DFT results

| Crystal | Symmetry | System | Method | Remark | Formation energy [eV] |
|---|---|---|---|---|---|
| HgZn₅S₄Te₂ | R3 | V_Zn⁰ (site 1 of 3), 24-atom cell, from the pure elements | MACE-MPA-0 (machine-learned potential) | - | 2.56 |
| NbPd9Ag2 | P4/mmm | neutral Ag-on-Pd antisite (site 2 of 4), 24-atom cell, from the pure elements | r2SCAN+D3(BJ) | - | -0.13 |
| TiWB2 | Amm2 | neutral Ti-on-W antisite, 28-atom cell, from the pure elements | HSE06 hybrid DFT | doubtful: it includes the strain energy of another functional's geometry | -0.78 |
| PdSnS₄ | C2/m | S_Sn⁰, 36-atom cell, from the pure elements | optB88-vdW | doubtful: it includes the strain energy of another functional's geometry | 2.11 |